At the r²SCAN level, an H atom (neighbours In at 1.89 Å (which has 5 O), In at 1.92 Å (5 O); nearest O at 2.37 and 2.51 Å) at an O vacancy with one H 3.6 Å away (charge 0; as H on metal; the missing O was bonded to 4 In; the metals nearest to the vacant site are In at 2.0 Å, In at 2.2 Å, In at 2.4 Å, In at 2.5 Å and In at 3.5 Å) in amorphous ternary oxide containing indium and zinc in a mole ratio of 5 to 1 (remark: not checked against measurements; a learned potential made the glass; it may ionize in a larger cell; this form is never the stable one in HSE06) shows an isotropic hyperfine coupling a_iso(¹H) of 21 MHz, a principal value of A(¹H) with the smallest magnitude of 20.3 MHz, a ¹H hyperfine interaction along the principal axis of second-strongest coupling of 20.5 MHz and a principal hyperfine parameter Aii of ¹H (largest in magnitude) of 22.2 MHz.
At the LAK on r2SCAN geometries level, an H atom (neighbours Ga at 1.67 Å (which has 3 O), Ga at 2.16 Å (3 O); nearest O at 2.35 and 2.43 Å) at an O vacancy with one H 2.2 Å away (charge 0; as H on metal; the missing O was bonded to 3 Ga; the metals nearest to the vacant site are Ga at 1.6 Å, Ga at 1.7 Å, Ga at 2.4 Å, Ga at 3.7 Å and Ga at 3.7 Å) in amorphous multicomponent oxide with In, Ga and Zn cations in a mole ratio of 1:4:1 (remark: not checked against measurements; a learned potential made the glass; this form is never the stable one in HSE06) shows an isotropic hyperfine coupling a_iso(¹H) of 593 MHz, a principal value of A(¹H) with the smallest magnitude of 587 MHz, a ¹H hyperfine interaction along the principal axis of second-strongest coupling of 591 MHz and a principal hyperfine parameter Aii of ¹H (largest in magnitude) of 600 MHz.
According to r²SCAN, an H atom (neighbours Ga at 1.66 Å (which has 2 O), In at 2.06 Å (4 O); nearest O at 2.54 and 2.75 Å) at an O vacancy holding one H (charge 0; as H on metal; the missing O was bonded to 1 In, 1 Ga and 1 Zn; nearest metals Ga at 1.3 Å, Zn at 2.2 Å, In at 2.3 Å, In at 3.1 Å and Ga at 3.5 Å) in a-InGaZnO4 (cooling rate 270 K/ps) (remark: not checked against measurements; a learned potential made the glass; it may ionize in a larger cell; this form is never the stable one in HSE06) has an isotropic hyperfine coupling a_iso(¹H) of 218 MHz, a principal value of A(¹H) with the smallest magnitude of 214 MHz, a ¹H hyperfine interaction along the principal axis of second-strongest coupling of 216 MHz and a principal hyperfine parameter Aii of ¹H (largest in magnitude) of 223 MHz.
At the LAK on r2SCAN geometries level, an H atom (neighbours Zn at 1.61 Å (which has 3 O), Zn at 2.21 Å (4 O), In at 2.34 Å (6 O); nearest O at 2.34 and 2.52 Å) at an O vacancy with one H 4.3 Å away (charge 0; as H on metal; the missing O was bonded to 2 In and 2 Zn; the metals nearest to the vacant site are Zn at 1.9 Å, In at 2.1 Å, Zn at 2.2 Å, Zn at 2.6 Å and Zn at 3.2 Å) in amorphous multicomponent oxide with In, Ga and Zn cations in a mole ratio of 1:1:2 (remark: not checked against measurements; a learned potential made the glass; it may ionize in a larger cell; this form is never the stable one in HSE06) shows an isotropic hyperfine coupling a_iso(¹H) of 27.3 MHz, a principal value of A(¹H) with the smallest magnitude of 26.5 MHz, a ¹H hyperfine interaction along the principal axis of second-strongest coupling of 26.6 MHz and a principal hyperfine parameter Aii of ¹H (largest in magnitude) of 28.8 MHz.
According to LAK on r2SCAN geometries, an H atom (neighbours In at 1.89 Å (which has 4 O), In at 1.99 Å (5 O); nearest O at 2.59 and 2.83 Å) at an O vacancy holding one H (charge 0; as H on metal; the missing O was bonded to 2 In and 1 Ga; nearest metals Ga at 2.0 Å, In at 2.0 Å, In at 2.1 Å, In at 3.7 Å and Ga at 3.7 Å) in amorphous ternary oxide containing indium and gallium in a mole ratio of 1 to 1 (remark: not checked against measurements; a learned potential made the glass; it may ionize in a larger cell; this form is never the stable one in HSE06) has an isotropic hyperfine coupling a_iso(¹H) of 126 MHz, a principal value of A(¹H) with the smallest magnitude of 122 MHz, a ¹H hyperfine interaction along the principal axis of second-strongest coupling of 124 MHz and a principal hyperfine parameter Aii of ¹H (largest in magnitude) of 133 MHz.
According to r²SCAN, an H atom (neighbours Ga at 1.64 Å (which has 3 O), Ga at 1.73 Å (3 O); nearest O at 2.31 and 2.55 Å) at an O vacancy holding one H (charge 0; as H on metal; the missing O was bonded to 2 Ga and 1 Zn; nearest metals Ga at 1.9 Å, Ga at 2.1 Å, Zn at 2.5 Å, Zn at 2.8 Å and Zn at 2.8 Å) in amorphous ternary oxide containing gallium and zinc in a mole ratio of 1 to 5 (remark: not checked against measurements; a learned potential made the glass; it may ionize in a larger cell; this form is never the stable one in HSE06) has an isotropic hyperfine coupling a_iso(¹H) of 6.8 MHz, a principal value of A(¹H) with the smallest magnitude of 5.7 MHz, a ¹H hyperfine interaction along the principal axis of second-strongest coupling of 5.9 MHz and a principal hyperfine parameter Aii of ¹H (largest in magnitude) of 8.7 MHz.
At the LAK on r2SCAN geometries level, an H atom (neighbours Ga at 1.57 Å (which has 3 O), Zn at 1.93 Å (4 O); nearest O at 2.43 and 2.63 Å) at an O vacancy with one H 3.4 Å away (charge 0; as H on metal; the missing O was bonded to 1 Ga and 3 Zn; the metals nearest to the vacant site are Zn at 1.7 Å, Ga at 1.8 Å, Zn at 2.0 Å, In at 3.2 Å and Ga at 3.5 Å) in amorphous multicomponent oxide with In, Ga and Zn cations in a mole ratio of 3:2:1 (remark: not checked against measurements; a learned potential made the glass; this form is never the stable one in HSE06) shows an isotropic hyperfine coupling a_iso(¹H) of 3.5 MHz, a principal value of A(¹H) with the smallest magnitude of 2.4 MHz, a ¹H hyperfine interaction along the principal axis of second-strongest coupling of 2.6 MHz and a principal hyperfine parameter Aii of ¹H (largest in magnitude) of 5.6 MHz.
According to r²SCAN, an H atom (neighbours In at 1.78 Å (which has 3 O), In at 2.12 Å (5 O); nearest O at 2.61 and 2.70 Å) at an O vacancy with one H 2.3 Å away (charge 0; as H on metal; the missing O was bonded to 4 In; the metals nearest to the vacant site are In at 1.9 Å, In at 2.3 Å, In at 2.6 Å, In at 2.8 Å and In at 3.5 Å) in amorphous multicomponent oxide with In, Ga and Zn cations in a mole ratio of 2:1:1 (remark: not checked against measurements; a learned potential made the glass; this form is never the stable one in HSE06) has an isotropic hyperfine coupling a_iso(¹H) of 42.3 MHz, a principal value of A(¹H) with the smallest magnitude of 40.6 MHz, a ¹H hyperfine interaction along the principal axis of second-strongest coupling of 40.9 MHz and a principal hyperfine parameter Aii of ¹H (largest in magnitude) of 45.4 MHz.